- amorphous InGaZnO4 quenched at 3 K/ps, Zn atom (bonded to 4 O at 1.91 to 2.01 Å) (the higher in coupling of 2 such), defect-free quenched configuration #8: r2SCAN with semicore states (remark: such values missed their lab check; a learned potential made the glass) C_Q (e²qQ/h) of ⁶⁷Zn 17.9 MHz